First-principles data

Mg2HfZr2 [I4/mmm] by r²SCAN => bulk modulus 69 GPa